DFT results

Within HSE06, a Si dangling bond (backed by two Si and one Ge) with added OH near the interface of SiO2 on Si0.5Ge0.5(001) strained to Si (distance from interface 2 into the Si0.5Ge0.5: 0.8 Å) (remark: one site in one model; the site was built around H, so may be tight; a lower structure may be missing; its depth differs with its charge; not checked against measurements) is found to have a binding energy with respect to a gas-phase OH radical, positive when bound, with charge q = 0 before and after of 4.44 eV, an energy released on binding a free OH radical, E_F at the VBM of Si0.5Ge0.5 of 4.44 eV, a binding energy of OH relative to the free radical (positive = bound), Fermi energy at the Si0.5Ge0.5 gap centre of 4.44 eV and a binding energy of OH (positive for bound) referenced to the free OH radical, E_F at the conduction-band minimum of Si0.5Ge0.5 of 4.11 eV. Within r2SCAN, an O atom (neighbours Ga at 1.84 Å (which has 4 O), Ga at 1.91 Å (4 O), Ga at 2.01 Å (3 O); 2.95 Å from the defect) at an O vacancy (charge 0; the missing O was bonded to 3 Ga; nearest metals Ga at 1.4 Å, Ga at 1.5 Å, Ga at 2.3 Å, Ga at 3.3 Å and Ga at 3.3 Å) in amorphous Ga2O3 (remark: such values missed their lab check; a learned potential made the glass) is found to have a ¹⁷O QCC (C_Q) of 6.08 MHz and an electric field gradient asymmetry parameter of 0.49. the reaction CH3CH2OH* → CH3CHOH* + H* on Ir(111) precovered with 1.9 (MeCp) per nm² (1.61 nm² cell) was studied in RPBE//rev-vdW-DF2 (remark: any barrier to entering the layer is left out), where its TS energy vs. gas-phase reactant equals 1.05 eV. Within r2SCAN+rVV10 with HSE06 band edges, a barium-for-aluminum substitution in zinc-blende AlSb (remark: unreliable, as a larger cell changes the relaxation energy greatly; this method missed its lab check on levels) is found to have an E_rel (e⁻ capture at q = 0) of 0.30 eV and an avg. phonon energy (e⁻ capture at q = 0) of 20 meV.